{"formula": "WIrNi₄", "sg": "#216", "case": "-1.5% biaxial strain parallel to (001), zero out-of-plane strain", "xc": "DFT (r2SCAN)", "near-Fermi-level density of states (DOS, window half-width ≈ 0.2 eV) [states/eV per atom]": 0.985, "elastic strain energy [meV per atom]": 12.06, "⟨σ∥⟩ (tension positive) [GPa]": -11.14}
{"formula": "Ni₂P", "sg": "#136", "xc": "LDA (VWN)", "near-Fermi-level density of states (DOS, window half-width ≈ 0.2 eV) [states/eV per atom]": 0.759}
{"formula": "TiNi₆Si", "sg": "#123", "case": "lattice parameters set to VNi₆Si values", "xc": "DFT (r2SCAN)", "near-Fermi-level density of states (DOS, window half-width ≈ 0.2 eV) [states/eV per atom]": 0.392}
{"formula": "L12 PtNi3", "sg": "Pm-3m", "case": "+3% uniaxial strain along [110], other dimensions held", "xc": "optPBE-vdW", "near-Fermi-level density of states (DOS, window half-width ≈ 0.2 eV) [states/eV per atom]": 1.702, "⟨vF⟩ [10⁵ m/s]": 2.373, "spin polarisation of the electronic states near the Fermi level [%]": -68.87, "highest spin moment of any atom [Bohr magnetons]": 0.718, "elastic strain energy [meV per atom]": 9.997, "uniaxial tensile stress (negative in compression) [GPa]": 8.334}
{"formula": "Mn₂CoSn", "sg": "#216", "case": "at p = 15 GPa", "xc": "LAK", "near-Fermi-level density of states (DOS, window half-width ≈ 0.2 eV) [states/eV per atom]": 0.480, "⟨vF⟩ [10⁵ m/s]": 4.270, "spin polarisation of the electronic states near the Fermi level [%]": -38.83, "highest spin moment of any atom [Bohr magnetons]": 3.731}
{"formula": "Mo₂Cu₃Ni₃", "sg": "#187", "case": "[0001]–[112̄0] shear strain: +1.2%", "xc": "DFT (r2SCAN)", "near-Fermi-level density of states (DOS, window half-width ≈ 0.2 eV) [states/eV per atom]": 1.242, "elastic strain energy [meV per atom]": 0.398, "shear stress [GPa]": 0.861}
{"formula": "TaTi₂S₄Se₂", "sg": "#156", "case": "lattice parameters set to TaHf₂S₄Se₂ values", "xc": "HSE06+D3(BJ)", "near-Fermi-level density of states (DOS, window half-width ≈ 0.2 eV) [states/eV per atom]": 0.361}
{"formula": "Mo3Co3Al2", "sg": "R32", "xc": "DFT (LDA)", "near-Fermi-level density of states (DOS, window half-width ≈ 0.2 eV) [states/eV per atom]": 0.888}